Simulation summary

- rhombohedral ordered Mg₀.₆Cd₀.₄O (space group R-3m): MS0 formation energy -2.1 eV per atom
- tetragonal In₂Cu₂Pt₂TiZr (space group P-4m2): DFT (LDA) density of states within about 0.2 eV of the Fermi level 0.427 states/eV per atom
- TiSi4TaC6 (space group P3m1), +2.4% biaxial strain in the (10-10) plane, other dimensions held: DFT-PBEsol (remark: doubtful) resistivity at 300 K 155 μΩ cm
- monoclinic BiInSe (space group P2₁/m): rVV10 lowest optical phonon at the zone centre (negative if imaginary) 28.30 cm⁻¹